Computed values

Task: estimate the r²SCAN ΔSCF on r²SCAN+rVV10 geometries result for a surface Al atom (bonded to 3 N, and to B of the adsorbate; level with the adsorbate-free surface's top heavy atom) beside reacted B2H6 (rearranged) on clean AlN(10-10) surface (θ = 1.08 nm⁻²) (remark: its lab check passed, but had no case like this; other products may be lower).
Answer: core-level Al 2p3/2 binding-energy shift (relative to the substrate's own line) 1.41 eV, initial-state part of the Al 2p3/2 shift (relative to the substrate's own line) 1.25 eV and final-state (screening) part of the Al 2p3/2 shift (relative to the substrate's own line) 0.16 eV

Q: What does PBEsol ΔSCF on r²SCAN+rVV10 geometries give for an Al atom (in C2H5Al; bonded to 2 C, and to 2 O of the surface) of the adsorbed product of the step O-AlMe2* + O → O-AlMe(CH2)* + OH (earlier: AlMe3 monomer binds at O-H and loses Me as CH4) on α-Al₂O₃ (0001) (hydroxylated, bridging OH: 15.3 nm⁻²) (θ = 0.73 nm⁻²) (remark: its lab check passed, but had no case like this; the product may have lower forms)?
A: The core-level Al 2p3/2 binding-energy shift (relative to the substrate's own line) is -0.13 eV.

Q: What does HSE06 ΔSCF on r²SCAN+rVV10 geometries give for an Al atom (bonded to 3 Cl, and to N of the surface) of intact adsorbed AlCl3 on amorphous Si₃N₄ with surface densities of 4.3 F per nm² and 4.3 NH per nm² (θ = 0.86 nm⁻²) (remark: not checked against measurements; one small patch, and a learned potential made the glass; the surface is metastable, as it has a lower form)?
A: The core-level Al 2p3/2 binding-energy shift (relative to Al bonded to 3 Cl in gaseous AlCl3) is -3.08 eV.

Task: estimate the r²SCAN ΔSCF on r²SCAN+rVV10 geometries result for an Al atom (bonded to C and 2 Cl, and to O of the surface) of intact adsorbed AlMeCl2 on Ir(111)-(2×2)-O (θ = 1/4, fcc sites) (θ = 0.98 nm⁻²) (remark: not checked against measurements; at best metastable, as a reacted form is lower).
Answer: core-level Al 2p3/2 binding-energy shift (relative to Al bonded to C and 2 Cl in gaseous AlMeCl2, after adding the adsorbate-free surface's work function) -2.45 eV, initial-state part of the Al 2p3/2 shift (relative to Al bonded to C and 2 Cl in gaseous AlMeCl2, after adding the adsorbate-free surface's work function) -0.40 eV and final-state (screening) part of the Al 2p3/2 shift (relative to Al bonded to C and 2 Cl in gaseous AlMeCl2, after adding the adsorbate-free surface's work function) -2.05 eV

Task: estimate the r²SCAN ΔSCF on r²SCAN+rVV10 geometries result for an Al atom (in C2H6Al; bonded to 2 C, and to 2 O of the surface) of the adsorbed product of the step O-H* + AlMe3 → O-AlMe2* + CH4 on GaAs(110) with one OH on each surface Ga atom and one H on each surface As atom (θ = 0.74 nm⁻²) (remark: not checked against measurements; the surface is metastable, as it has a lower form; the product may have lower forms).
Answer: core-level Al 2p3/2 binding-energy shift (relative to Al bonded to 3 C in gaseous AlMe3) -2.20 eV, initial-state part of the Al 2p3/2 shift (relative to Al bonded to 3 C in gaseous AlMe3) -0.66 eV and final-state (screening) part of the Al 2p3/2 shift (relative to Al bonded to 3 C in gaseous AlMe3) -1.54 eV

Task: estimate the r²SCAN ΔSCF on r²SCAN+rVV10 geometries result for an Al atom (in CH4AlO; bonded to O and C, and to 2 O of the surface) of the adsorbed product of the step O-AlMe2* + H2O → O-AlMe(OH)* + CH4 (earlier: AlMe3 monomer binds at O-H and loses Me as CH4) on am-HfO₂ with a surface OH concentration of 6.7 per nm² (θ = 0.84 nm⁻²) (remark: not checked against measurements; one small patch, and a learned potential made the glass; the product may have lower forms).
Answer: core-level Al 2p3/2 binding-energy shift (relative to Al bonded to 3 C in gaseous AlMe3) -1.05 eV, initial-state part of the Al 2p3/2 shift (relative to Al bonded to 3 C in gaseous AlMe3) 0.05 eV and final-state (screening) part of the Al 2p3/2 shift (relative to Al bonded to 3 C in gaseous AlMe3) -1.10 eV

Q: What does r²SCAN ΔSCF on r²SCAN+rVV10 geometries give for an Al atom (in CH4AlO; bonded to O and C, and to 2 O of the surface) of the adsorbed product of the step O-AlMe2* + H2O → O-AlMe(OH)* + CH4 (earlier: AlMe3 monomer binds at O-H and loses Me as CH4) on hydroxyl-covered hexagonal La₂O₃(0001) bearing 10.0 OH groups per square nanometer (θ = 0.83 nm⁻²) (remark: not checked against measurements; one of several forms of this termination; the surface is metastable, as it has a lower form; the product may have lower forms; a little less sure, as it converged slowly)?
A: The core-level Al 2p3/2 binding-energy shift (relative to Al bonded to 3 C in gaseous AlMe3) is -2.34 eV and the final-state (screening) part of the Al 2p3/2 shift (relative to Al bonded to 3 C in gaseous AlMe3) is -1.14 eV.

Task: estimate the RPBE ΔSCF on r²SCAN+rVV10 geometries result for an Al atom (bonded to 3 N, and to Ru of the surface) of intact adsorbed Al(NMe2)3 on Ru(0001) fully covered with fcc-site H (θ = 0.99 nm⁻²) (remark: not checked against measurements; a bond of the surface opens).
Answer: core-level Al 2p3/2 binding-energy shift (relative to Al bonded to 3 N in gaseous Al(NMe2)3, after adding the adsorbate-free surface's work function) -0.91 eV

Q: What does PBEsol ΔSCF on r²SCAN+rVV10 geometries give for an Al atom (bonded to O and 2 C) of intact adsorbed AlMe2(OiPr) on bare Al(111) (coverage 0.91 per nm²) (remark: not checked against measurements)?
A: The core-level Al 2p3/2 binding-energy shift (relative to Al bonded to O and 2 C in gaseous AlMe2(OiPr), after adding the adsorbate-free surface's work function) is -2.35 eV.

Task: estimate the r²SCAN ΔSCF on r²SCAN+rVV10 geometries result for an Al atom (bonded to 2 C and Cl, and to Ge of the surface) of intact adsorbed AlMe2Cl on pristine p(2×2)-reconstructed Ge(100) with buckled dimers (θ = 0.78 nm⁻²) (remark: not checked against measurements; at best metastable, as a reacted form is lower).
Answer: core-level Al 2p3/2 binding-energy shift (relative to Al bonded to 2 C and Cl in gaseous AlMe2Cl) -2.77 eV, initial-state part of the Al 2p3/2 shift (relative to Al bonded to 2 C and Cl in gaseous AlMe2Cl) -0.35 eV and final-state (screening) part of the Al 2p3/2 shift (relative to Al bonded to 2 C and Cl in gaseous AlMe2Cl) -2.42 eV

Task: estimate the PBEsol ΔSCF on r²SCAN+rVV10 geometries result for an Al atom (bonded to C and 2 Cl, and to Co of the surface) of intact adsorbed AlMeCl2 on pristine CoSi₂(111) terminated by a complete Si–Co–Si triple layer (θ = 0.91 nm⁻²) (remark: not checked against measurements; at best metastable, as a reacted form is lower).
Answer: core-level Al 2p3/2 binding-energy shift (relative to Al bonded to C and 2 Cl in gaseous AlMeCl2, after adding the adsorbate-free surface's work function) -2.76 eV

Q: What does PBEsol ΔSCF on r²SCAN+rVV10 geometries give for an Al atom (in C4H10AlO; bonded to O and C, and to 2 O of the surface) of the adsorbed product of the step O-H* + AlMe2(OiPr) → O-AlMe(OiPr)* + CH4 on am-SiO₂ with a surface OH concentration of 4.1 per nm² (θ = 0.69 nm⁻²) (remark: not checked against measurements; one small patch, and a learned potential made the glass; the surface is metastable, as it has a lower form; the product may have lower forms)?
A: The core-level Al 2p3/2 binding-energy shift (relative to Al bonded to O and 2 C in gaseous AlMe2(OiPr)) is 0.11 eV.

Q: What does PBEsol ΔSCF on r²SCAN+rVV10 geometries give for a surface Al atom (bonded to 6 Ru and 3 Al, and to Ru of the adsorbate; 0.1 Å below the adsorbate-free surface's top heavy atom; one of 2 alike) beside intact adsorbed (2,4-dimethylpentadienyl)(ethylcyclopentadienyl)ruthenium on clean RuAl(110) surface (θ = 1.00 nm⁻²) (remark: its lab check passed, but had no case like this; partly dissociated, with a bond stretched by over 18%)?
A: The core-level Al 2p3/2 binding-energy shift (relative to the substrate's own line) is 0.15 eV.